Simulation summary

DFT-HSE06 predicts that CaZnAsCl (R-3m) has a calculated smallest direct gap of 1.78 eV and a bandgap calculated with spin–orbit coupling (SOC) of 1.70 eV.
r2SCAN+U predicts that Rb2KU2O7 (Cmcm) has a depth of the opposite-spin VBM below the overall VBM of 0.91 eV and an opposite-spin conduction band edge above the CBM of 0.04 eV.
r2SCAN shifted to the HSE06 gap predicts that CaAgIrF6 (P-31c) has a n(E ⊥ c) at 589 nm of 1.65 and a n (E ∥ c, λ = 589 nm) of 1.61.
r2SCAN+rVV10 predicts that Sr3Y3ScTe8 (R-3m) has an ε2 at 3 eV excluding the intraband (Drude) term of 4.4 and an ε2 at 5 eV excluding the intraband (Drude) term of 8.3.
DFT-r2SCAN gives Co7Ni2Ir (C2/m) a magnetic moment on the nickel atom of 0.77 μ_B and a magnetic moment on the iridium atom of 0.69 μ_B.
DFT-r2SCAN gives Bi5Cu4S10 (C2/m) a normalized first moment of the occupied S 3p projected density of states about EF of -3.15 eV.
DFT-r2SCAN gives Sc4GeC2As (P-6m2) an unscreened plasma frequency of 5.01 eV, a root-mean-square Fermi velocity of 9.19 ×10⁵ m/s, a ρλ of 18.1 ×10⁻¹⁶ Ω m², an ωp,min of 0.24 eV, a maximum plasma frequency of 6.13 eV and a figure of merit ρλ along the optimal transport axis of 12.1 ×10⁻¹⁶ Ω m².
DFT-r2SCAN gives ZrCo2Ga3 (P6/mmm) a Zr 4d orbital occupancy per atom of 2.9, a normalized first moment of the occupied Zr 4d projected density of states about EF of -2.15 eV, a Co 3d orbital occupancy per atom of 8.0, a normalized first moment of the occupied Co 3d projected density of states about EF of -1.75 eV, a Ga 4s orbital occupancy per atom of 1.0 and a normalized first moment of the occupied Ga 4s projected density of states about EF of -7.62 eV.
r2SCAN+rVV10 gives SrTcO4I (C2/m) a Tc 4d orbital occupancy per atom of 4.2, a DOS-weighted average of E − E_VBM over occupied Tc 4d states of -6.29 eV, an O 2p orbital occupancy per atom of 4.7, a DOS-weighted average of E − E_VBM over occupied O 2p states of -3.96 eV, an I 5p orbital occupancy per atom of 5.7 and a DOS-weighted average of E − E_VBM over occupied I 5p states of -0.52 eV.
DFT-r2SCAN gives ZrFeP (P4/nmm) a lightness (L*) of 77, a CIELAB a* (+ red, − green) of 4, a CIELAB yellow-blue coordinate b* of 1 and a chroma C* of 4.
r2SCAN shifted to the HSE06 gap gives NaLi2SbCl6 (R3) a n(E ⊥ c) at 589 nm of 1.98 and a n (E ∥ c, λ = 589 nm) of 1.93.
DFT-r2SCAN gives Co8Ni3 (C2/m) a d ln M/d ln V of 0.48 and an inverse volume compressibility of 219 GPa.